DFT results

Calculations on SiCl<sub>4</sub> on F-functionalized α-cristobalite SiO<sub>2</sub>(101) (4.9 F per nm²) (non-dissociative adsorption, θ = 0.61 nm⁻²) with ωB97M-V//r2SCAN+rVV10 (remark: not checked against measurements) yield an energy of adsorption, negative when adsorption is favorable of -0.39 eV.